Calculated properties

Formula & Symmetry & Case & Functional & Remark & Result & experiment \\
\hline
Ta3TiRh4Cu16 & P-43m & - & r²SCAN & - & mean density of states in a window of roughly ±0.4 eV centred on EF 0.454 states/eV per atom; mixing energy relative to TaRhCu4 and TiRhCu4 in the F-43m structure -3.957 meV per atom & - \\
Zr4InGe & P4/mcc, no. 124 & neutral In_Zr, 24-atom simulation cell & LDA & - & mean density of states in a window of roughly ±0.4 eV centred on EF 0.831 states/eV per atom & - \\
MnAl (manganese aluminum) & Pm-3m, no. 221 & - & r²SCAN+rVV10 & - & mean density of states in a window of roughly ±0.4 eV centred on EF 0.513 states/eV per atom; near-EF spin polarization -36.19 %; highest spin magnetic moment among all atomic sites 3.310 μ_B & MnAl (τ, P4/mmm): ordered moment = 1.94 μB (for Mn) \\
Ca2CdAg & P4/mmm, no. 123 & - & r²SCAN & - & mean density of states in a window of roughly ±0.4 eV centred on EF 0.678 states/eV per atom; mixing energy relative to CaAg and CaCd in the Pm-3m structure 18.63 meV per atom & - \\
LaMnFeSi2 & I-4m2, no. 119 & neutral V_Fe, 25-atom simulation cell & r²SCAN & doubtful & mean density of states in a window of roughly ±0.4 eV centred on EF 0.630 states/eV per atom & - \\
LTO lanthanum cuprate & - & Sr_La, site fraction 1/8 & vdW-DF2 & - & mean density of states in a window of roughly ±0.4 eV centred on EF 0.171 states/eV per atom & - \\
Y5Ru2Au & Fmmm, no. 69 & neutral Ar_i, 32-atom simulation cell & HSE06 & - & mean density of states in a window of roughly ±0.4 eV centred on EF 0.594 states/eV per atom & - \\
Au2In & I4/mmm, no. 139 & Pd_Au, site fraction 1/18 & optPBE-vdW & - & mean density of states in a window of roughly ±0.4 eV centred on EF 0.335 states/eV per atom & - \\